Simulation summary

diffusion of the pair of substitutional Cl and a vacancy on Co sites along the coincidence interface of Si-terminated CoSi2(111) with β-Si3N4(0001) (matched at 4:1 surface cells, rotated by 0°, Si3N4 strained by -1.2% and -1.2%) was studied in RPBE (remark: the same calculation in r2SCAN missed its lab check; an idealized interface; depends on the coverage, as the cell is narrow), where its segregation energy from the same defect in bulk CoSi2 (negative if bound) equals -1.24 eV. Within DD-PBE0 on HSE06 geometries, substitutional W on the Hf site neighboring H at an interstitial site in ordered Hf0.5Zr0.5O2 in Pc, No. 7 (polar orthorhombic phase, Hf and Zr in alternate (001) planes, charge +1, spin 1, about C1 symmetry, nucleus: Zr with 7 O at 2.03 to 2.27 Å, 3.37 Å from the atom with the most spin) (remark: hardly checked against measurements for such a metal; the isotropic part is numerically unsure by about 3 MHz; the isotropic part lacks core polarization) is found to have an isotropic ⁹¹Zr hyperfine coupling a of -7.54 MHz. Within harmonic transition-state theory on RPBE//rev-vdW-DF2, the reaction Al(EtCp)Cl2* → AlCl2* + (EtCp)* on Al/Ru-terminated RuAl(110) is found to have a log10 of the backward rate constant in s⁻¹ (300 °C, per site at unit coverages) of 7.8 and a log10 of the reaction probability per collision from the gas (300 °C) of 0.0. Within HSE06 on r2SCAN+rVV10 geometries, HfO2 + 12.5 at.% Y + 6.25 at.% Mo (cation basis), orthorhombic Pbca, antipolar (zero stress, one Hf26Y4Mo2O64 special quasirandom structure (SQS)) (remark: not checked against measurements) is found to have an energy relative to the polar Pca21 phase of 2.1 meV per formula unit.